Calculated properties

## Be₃Cd₃S₅Se (P3m1)
DFT (PBEsol) results
ΔEf: -0.70 eV/atom

## galena (lead sulfide) (Fm-3m), uniaxially strained by +1% along [110]
DFT (r2SCAN) results
frequency of the lowest Γ-point optical mode (negative values denote imaginary frequencies): 18.41 cm-1

## RbLiMg3O4 (Cm)
HISS results
θD^el: 558.3 K

## C₃Si₂Ti (P6₃mc), uniaxially strained by +2% along [0001]
DFT (r2SCAN) results
remark: without LO-TO splitting
top zone-centre optical mode: 845 cm-1

## MoB3 (R-3m), +2.4% biaxial strain in the (0001) plane
hybrid DFT (HSE06) results
frequency of the lowest Γ-point optical mode (negative values denote imaginary frequencies): 251.9 cm-1

## Zr2PdAl3 (R-3m)
hybrid DFT (HSE06) results
cell volume per atom: 17.3 Å³ per atom

## AuMgZn (Imma)
DFT (r2SCAN) results
cell volume per atom: 17.2 Å³ per atom

## BN₂Na₂Rb (I4/mmm)
DFT (PBEsol) results
cell volume per atom: 15.7 Å³ per atom

## GaLaSe₂ (Pmn2₁)
DFT (r2SCAN) results
remark: without LO-TO splitting
top zone-centre optical mode: 235 cm-1

## O₆SnTi₂ (P-31m)
SevenNet-l3i5 (machine-learned potential) results
cell volume per atom: 11.1 Å³ per atom

## RuTaZr (I4mm)
WC results
calculated band gap Eg: 0.00 eV

## CClO₂Pb (C2/m)
TPSSh results
calculated lowest direct bandgap: 4.045 eV

## Hg₅Se₈Sn₃ (R-3m)
vdW-DF-cx results
DOS within ~0.4 eV of EF: 0.315 states/eV per atom

## Fe₂LaO₉RuSr₂ (P-3m1)
DFT (PBEsol) results
remark: doubtful: the cell and its end members may not have kept one structure
mixing enthalpy with respect to P-3m1 Sr₂LaFe₃O₉ and P-3m1 Sr₂LaRu₃O₉: -7.941 meV atom⁻¹

## AgBiBr₆Li₂ (R3)
DFT (PBEsol) results
remark: without LO-TO splitting
top zone-centre optical mode: 236 cm-1

## Mg2EuAs2 (P-3m1)
hybrid DFT (HSE06) results
remark: without LO-TO splitting
top zone-centre optical mode: 270 cm-1

## aluminum monotelluride (AlTe) (R-3m)
r2SCAN+D3(BJ) results
D_calc: 4.097 g/cc
mean distance to the closest neighbouring atom: 2.608 Å
length of lattice vector a: 4.091 Å
length of lattice vector c: 25.93 Å
mean Al-site bond distance (CN = 4): 2.641 Å

## AgCuHgS₄Sn (I-4)
DFT (r2SCAN) results
length of lattice vector a: 5.737 Å
length of lattice vector c: 11.15 Å
D_calc: 5.604 g/cc
mean distance to the closest neighbouring atom: 2.378 Å

## RuScSi (P-62m)
SCAN results
remark: doubtful: it includes the strain energy of another functional's geometry
ΔEf: -0.97 eV/atom

## Ba₄SSe₂Te (Pmmm)
hybrid DFT (HSE06) results
frequency of the highest optical mode at Γ in the computed cell: 183.4 cm-1
mixing enthalpy with respect to Pmmm Ba₄Se₃Te and Pmmm Ba₄S₃Te: -4.630 meV atom⁻¹

## BaBi₂CaI₂O₄ (Amm2), +2% equibiaxial strain in (001)
MS-B86bl results
calculated band gap Eg: 2.99 eV

## Ru2Si (P-62m)
DFT (r2SCAN) results
ΔEf: -0.33 eV/atom

## W2SeS2Te (P1)
HSE06+D3(BJ) results
calculated band gap Eg: 1.12 eV

## Ta4Pt (Fmmm)
r2SCAN+D3(BJ) results
DOS within ~0.4 eV of EF: 0.942 states/eV per atom